Calculated properties

r2SCAN+U predicts that Na5UO5 in No. 12 has a mean Na Bader volume of 8.9 Å^3, a mean U Bader volume of 15.8 Å^3 and a mean O Bader volume of 18.5 Å^3.
r²SCAN predicts that BaNi2P2 in I4/mmm has a PDOS(EF) of barium 5d orbitals per eV per atom of Ba of 0.51, a PDOS(EF) of nickel 3d orbitals per eV per atom of Ni of 0.72 and a PDOS(EF) of phosphorus 3p orbitals per eV per atom of P of 0.53.